With r²SCAN, we obtain for Mn4Y3Ge4 (space group #71) a Mn-site V_zz of -2.94 ×10²¹ V/m², a η_Q(Mn) of 0.33, a magnitude of C_Q(Mn) of 23.5 MHz and a Mn NQR frequency ν_NQR (highest line) of 6.91 MHz.
Calculations on Ag3CmS3 (space group R-3) with r²SCAN yield a size of the spin moment μ_S per curium atom with spin-orbit interaction included of 6.50 μ_B.
With r2SCAN+rVV10, we obtain for Y6As2PTe3 (space group C2/m) a mean atomic volume of 26 Å3/atom.
Calculations on Sr3Ag8In3 (space group C2/m) with r²SCAN yield a heat of formation of -0.3 eV atom⁻¹.
With r²SCAN, we obtain for ZrTm3Li3S8 (space group #166) an electron DOS mass m_de of 0.72 m₀, a 300 K effective density of conduction-band states N_C of 1.5e+19 per cm³, an energy offset of the second conduction band from the first of 0.06 eV, a hole effective mass of 1.0 m₀, a hole density-of-states effective mass of 3.2 m₀ and a valence-band effective DOS at 300 K of 1.4e+20 per cm³.
With r²SCAN, we obtain for Cu2AuZn5 (space group Fmmm) a width of the energy range where the principal components of Re ε differ in sign of 0.00 eV and an interband ε_2 averaged over 800–2500 nm of 23.
Calculations on Ta3SBr4Cl3 (space group #156) with r2SCAN+rVV10 yield an electron DOS mass m_de of 5.4 m₀, a 300 K effective density of conduction-band states N_C of 3.2e+20 per cm³, an energy offset of the second conduction band from the first of 0.96 eV, a hole effective mass of 8.0 m₀, a hole density-of-states effective mass of 11 m₀ and a valence-band effective DOS at 300 K of 9.6e+20 per cm³.
With r²SCAN, we obtain for DyCuTe2O6Cl (space group #14) a heat of formation of -1.7 eV atom⁻¹.
Calculations on Ga8Fe4Ca (space group #139) with r²SCAN yield a first-neighbor distance r(Fe–Fe) of 2.54 Å, a nearest-neighbour Fe–Ga distance of 2.54 Å and a nearest-neighbour Ca–Ga distance of 2.92 Å.
Calculations on VTl3Na3Cl8 (space group #166) with r2SCAN+U+rVV10 yield a net spin moment of 0.2 μB per atom.
With r2SCAN+rVV10, we obtain for Ag3NaCl6 (space group #65) an Ag 4d partial density of states at the Fermi level per eV per Ag atom of 0.40 and a Cl 3p partial density of states at the Fermi level per eV per Cl atom of 0.32.
With r2SCAN shifted to the HSE06 gap, we obtain for Pa2La2O7 (space group #227) a n_∞ of 2.71, a high-frequency relative permittivity of 7.32, a refractive index at 589 nm of 1.37, an absorption threshold for vertical transitions at α = 1 μm⁻¹ of 1.13 eV, a calculated excess of the optical onset over the energy gap of 0.09 eV and an absorption threshold for vertical transitions at α = 10 μm⁻¹ of 1.44 eV.
With r²SCAN, we obtain for AgCuCa2 (space group #11) a reflectivity (450 nm) of 60 %, a reflectivity (550 nm) of 71 %, a reflectivity (633 nm) of 67 % and a reflectivity (650 nm) of 66 %.
With r²SCAN, we obtain for Mn6Ge2N (space group #115) a 3d orbital population per Mn atom (occupied states) of 5.6, an occupied Mn 3d band centre relative to E_F of -3.21 eV, a 4s orbital population per Ge atom (occupied states) of 1.6, an occupied Ge 4s band centre relative to E_F of -9.21 eV, a 4p orbital population per Ge atom (occupied states) of 3.5 and an occupied Ge 4p band centre relative to E_F of -3.60 eV.
Calculations on Hf2Be17 (space group R-3m) with r²SCAN yield a ρλ product along the least favorable axis of 19.2 ×10⁻¹⁶ Ω m².
Calculations on Ca2IBr3 (space group #164) with r2SCAN+rVV10 yield a ΔE(VB1–VB2) of 0.12 eV.